gas-phase protolysis Co(EtCp)2 + N2H4 → Co(NH2NH)(EtCp) + EtCpH, EtCpH: 1-ethylcyclopentadiene by ωB97M-V//ωB97X-D3(BJ) → Eckart tunneling correction factor for the highest transition state at 100 °C 1.2, Eckart tunneling correction factor for the highest transition state at 200 °C 1.1, Eckart tunneling correction factor for the highest transition state at 300 °C 1.1, Eckart tunneling correction factor for the highest transition state at 400 °C 1.1
3C-GaP, substitutional Ge on the P site (GeP), net magnetization 1 μB (q = 0), 0 μB (q = -1) by HSE06 hybrid DFT → configuration coordinate displacement ΔQ for the 0/-1 transition 1.65 amu^½ Å, largest shift in atomic position between the relaxed 0 and -1 charge states 0.09 Å
WSe$_{2}$, Se recoil, 2H, bonded to 3 W, 150 atoms at 0 K, r2SCAN+rVV10 lattice, kick [-1 0.24 0.76 0.03], 38° off bond, 1.0 Å impact parameter with the Se atom 3.1 Å ahead, one run after a 27.1 eV kick by PBEsol on r2SCAN geometries (remark: not checked against measurements) → stored energy E$_{stored}$ of the displacement damage after structural relaxation 6.27 eV
gaseous CF3OO, name: trifluoromethylperoxyl radical by G0W0@ωB97X-D3(BJ)//ωB97X-D3(BJ) (remark: not checked against measurements) → negative of the energy of occupied level 13 relative to vacuum, counted from the highest, degenerate levels grouped 28.4 eV, negative of the energy of occupied level 14 relative to vacuum, counted from the highest, degenerate levels grouped 29.5 eV, negative of the energy of occupied level 15 relative to vacuum, counted from the highest, degenerate levels grouped 37.5 eV, negative of the energy of occupied level 16 relative to vacuum, counted from the highest, degenerate levels grouped 38.4 eV, negative of the energy of occupied level 17 relative to vacuum, counted from the highest, degenerate levels grouped 39.5 eV
Mo$_{2}$C in Pbcn, Pd diffusing by the vacancy mechanism, on the Mo site, paired with a V_Mo, axes a < c < b by r2SCAN meta-GGA (remark: not checked against measurements) → solute–vacancy binding enthalpy at 0 K (positive when the pair is bound) 0.45 eV
zinc-blende SiC, Si self-interstitial (Si$_{i}$), 3C polytype, charge +2, spin 1, about C3v symmetry, nucleus: Si with 4 C at 1.82 to 2.01 Å and 1 Si at 2.38 Å, 2.38 Å from the atom with the most spin, mean of 3 alike by DD-PBE0 on HSE06 geometries (remark: the ground state is unsure; the cell is far too small for this state; the isotropic part lacks core polarization) → isotropic part of the ²⁹Si hyperfine tensor -2.18 MHz, A$_{dip}$(²⁹Si) (A∥ = A$_{iso}$ + 2A_dip) -0.66 MHz
Mo$_{3}$Si in Pm-3n, free-standing (111) nanofilm (thickness 0.74 nm), 11-atomic-layer slab with two Si-terminated surfaces by PBEsol on rescaled r2SCAN geometries (remark: this method missed its lab check on elements' work functions) → electron work function 4.38 eV
pristine aluminum (111) substrate, C atom (in CH3; bonded to 3 H, and to Al of the surface; one of 2 alike) of the adsorbed product of the step AlMe2* → AlMe* + Me* (earlier: AlMe3 monomer dissociates at its bond to Me), adsorbate coverage of 0.91 per nm² by RPBE ΔSCF on r2SCAN+rVV10 geometries (remark: not checked against measurements; the product may have lower forms) → vacuum-referenced C 1s BE shift (adsorbate-free substrate's work function added) from the vapor-phase AlMe3 value for C with bonds to 3 H and Al -2.32 eV
zinc-blende CdTe, P interstitial (P$_{i}$) by DD-RSH-CAM (remark: a lower state may be missing; spin-orbit coupling matters here, and is left out; a charge may not be stable; this method missed its lab check) → (3+/+) CTL above the VBM 0.17 eV, (3+/+) CTL below the CBM 1.79 eV, (+/0) CTL above the VBM 1.11 eV, (+/0) CTL below the CBM 0.85 eV, (0/-) CTL above the VBM 1.28 eV, (0/-) CTL below the CBM 0.68 eV
initially bare amorphous InGaZnO4, then modified (added HF: 3.4 per nm²), recoil ejection of InF from the surface, kick along the outward normal to the group InF as a whole, which has 4 In-O bonds to the surface and whose In lies 1.92 Å below the highest atom, 1.16 nm² cell at 0 K by r2SCAN molecular dynamics (remark: not checked against measurements; may be off, as the trajectory didn't conserve energy well; it passes close to another atom; a learned potential made the glass; the threshold for a recoil of one of its atoms alone could be quite different) → recoil threshold E$_{th}$, In removed as InF(OH) 13.7 eV
Ir(111) slab with a p(2×2) array of O adatoms in threefold fcc positions (¼ monolayer), surface O atom (bonded to Ir, and to Ti of the adsorbate; 0.8 Å above the adsorbate-free surface's top heavy atom) beside reacted TiI4 (split into I3Ti (on Ir and O) and I (on Ir)), adsorbate coverage of 0.98 per nm² by PBEsol ΔSCF on r2SCAN+rVV10 geometries (remark: its lab check passed, but had no case like this; other products may be lower) → O 1s binding energy (referenced to the Fermi level, calibrated to one measured line) 529.81 eV
the reaction SiH3CH3* → SiH2CH3* + H* on Si-terminated PtSi(011) (axes b < a < c) precovered with 4.4 PF3 per nm², 1.58 nm² cell by rev-vdW-DF2 (remark: this method missed its lab check on clean surfaces' barriers; the layer has a lower arrangement that the search missed; counts from the reactant's rearranged layer; the search may have missed a lower arrangement of the layer; any barrier to entering the layer is left out) → transition-state energy relative to the gas-phase reactant 0.28 eV
barium-doped Hf$_{0.5}$Zr$_{0.5}$O$_{2}$, monoclinic P21/c polymorph, 6.25% cation-site substitution, 3.12% of O sites vacant as compensation, ε$_{xx}$ = ε$_{yy}$ = 0% referred to the polar phase's (001) plane, this phase's own lowest-energy orientation, one SQS realization, Hf$_{15}$Zr$_{15}$Ba$_{2}$O$_{62}$ by GGA-PBEsol (remark: not checked against measurements) → energy relative to the polar orthorhombic Pca2_1 film -24.0 meV per formula unit
Ag in Fm-3m, free-standing 1.19 nm thick (111) film, 5 atomic layers, with 6.9 H atoms/nm² adsorbed in an ordered layer on the top face, 300 K, current along [10-1], by projection on atomic spheres by r2SCAN meta-GGA (remark: the adsorbed layer is unstable against desorbing as molecules) → relative contribution of adsorbed hydrogen to the ballistic conductance 1.5 %, G$_{layer}$/G$_{total}$ (ballistic, layer 1 from the top) 17.5 %, G$_{layer}$/G$_{total}$ (ballistic, layer 2 from the top) 19.3 %, G$_{layer}$/G$_{total}$ (ballistic, layer 3 from the top) 20.8 %, G$_{layer}$/G$_{total}$ (ballistic, layer 4 from the top) 20.7 %, G$_{layer}$/G$_{total}$ (ballistic, layer 5 from the top) 20.2 %
NbN in P-6m2, migration of the F interstitial, at the energy maximum along the 3D migration pathway, 4 Nb and 3 N around F, host N pushed off regular sites by r2SCAN meta-GGA → F Bader charge -0.80 e, fluorine atomic volume V from Bader partitioning 7.2 Å3
O vacancy plus N close to the interface between amorphous SiO$_{2}$ and β-phase Ga$_{2}$O$_{3}$(-201), β-Ga$_{2}$O$_{3}$, d = 1.0 Å from interface 1 by HSE06 hybrid DFT (remark: one site in one model) → M$_{tot}$ (spin) for charge state +1 2 μ_B, distance from the N atom to its nearest bonded neighbor, Ga, in the +1 charge state 1.888 Å, IAO charge of the N atom, charge state +1 -0.59 e, largest Hirshfeld-projected spin on any one atom, an O atom, charge state +1 0.81 μ_B
TiAl in P4/mmm, L1_0 structure under a constant hydrostatic tension of 2 GPa, uniaxial tension along [001] with the other stresses relaxed, stress and strain measured from the hydrostatic state by r2SCAN meta-GGA (remark: past the first instability in r2SCAN) → strain enthalpy at 5% tensile strain 16.1 meV per atom, strain enthalpy at 7.5% tensile strain 35.6 meV per atom, strain enthalpy at 10% tensile strain 61.5 meV per atom, strain enthalpy at 12.5% tensile strain 93.2 meV per atom, strain enthalpy at 15% tensile strain 130.8 meV per atom, strain enthalpy at 17.5% tensile strain 174.4 meV per atom
Al(CH3)3 adsorbed on Al-terminated θ-CuAl2(001) precovered with 1.1 iPr-amd per nm², 1.83 nm² cell, iPr-amd: N,N'-diisopropylacetamidinate by r2SCAN+rVV10//rev-vdW-DF2 (remark: the same calculation in rev-vdW-DF2 missed its lab check on clean surfaces) → E$_{ads}$ (negative if bound) -1.15 eV
amorphous HfO2 on amorphous InGaZn4O7, O atom (bonded to 1 H at 0.97 Å and 2 Hf at 2.24 to 2.31 Å; bonded to the added H; 0.3 Å into the amorphous HfO2 from the interface) at an O vacancy with added 2 H (charge +4; 0.5 Å into the amorphous InGaZn4O7 from the interface) in a stack by PBEsol ΔSCF on HSE06 geometries (remark: atoms' shifts narrowly missed their lab check; one small model of the interface; includes a wider rearrangement of the stack; an unsure alignment; atoms move off their sites; the passivant doesn't stay bonded at the defect; the defect has rebonded away from its first site) → O 1s CLS vs. mean BE inside defect-free a-HfO$_{2}$ 2.14 eV, initial-state (IS) core-level shift ΔE$_{IS}$ of O 1s, with the mean binding energy inside the defect-free amorphous HfO$_{2}$ taken as zero 1.65 eV, O 1s CLS, screening part (ref. mean line inside defect-free a-HfO$_{2}$) 0.49 eV
otherwise bare InP(110), reaction C2H5* + H* → C2H6(g) (recombinative desorption) at two top atoms that face each other across a trough (In-C2H5 and P-H), 1.47 nm² supercell by r2SCAN+rVV10 (remark: this method missed its lab check on barriers) → ΔE‡ 0.98 eV, ΔE‡_rev (adsorbed products) 1.76 eV
Ta in Im-3m, random substitution of tantalum by argon, 3.0 for every 100 atomic sites of the perfect crystal by LDA on PBEsol geometries (remark: many defects may have changed form on relaxing) → Fermi-level DOS per atom 1.2 states/(eV atom)
an As dangling bond (backed by two Ga and one As) near the interface of Al2O3 on As-terminated GaAs(001), 1.6 Å into the GaAs from interface 2, the lower As-terminated (001) face of GaAs against Al2O3, total charge 0, reaction: As• + NH3 → As-NH2 + H by LC-ωPBE (remark: one path at one site in one model; the released atom ends up bonded, not free; an end point may not be fully relaxed; more than one step, with one saddle converged; the path dips below its start; the reactants have a lower arrangement; not checked against measurements) → E$_{a}$,fwd 0.58 eV
SiO$_{2}$ on Si$_{0.75}$Ge$_{0.25}$(110) pseudomorphic to Si, Si dangling bond (backed by three Si, a centre of the Pb family) near the interface, 0.7 Å into the Si0.75Ge0.25 from interface 2, total charge 0, reaction: Si-H + HF → Si-F + H2 by r2SCAN + transition-state theory with a kT/h prefactor (remark: one path at one site in one model; an end point may not be fully relaxed; not checked against measurements) → common logarithm of the forward rate coefficient in s⁻¹, with zero-point correction, at 125 °C -2.2, common logarithm of the forward rate coefficient in s⁻¹, with zero-point correction, at 400 °C 4.2
rutile SnO$_{2}$ in P4$_{2}$/mnm, substitutional Bi on the Sn site (BiSn), charge 0, spin 1/2, about D2h symmetry, nucleus: Sn with 6 O at 2.05 to 2.08 Å, 3.25 Å from the atom with the most spin, mean of 2 alike by HSE06 hybrid DFT (remark: the isotropic part lacks core polarization) → principal ¹¹⁹Sn hyperfine coupling constant of smallest magnitude -141 MHz, intermediate-magnitude principal component of the tin-119 hyperfine interaction -143 MHz, largest-magnitude ¹¹⁹Sn A-tensor principal component -144 MHz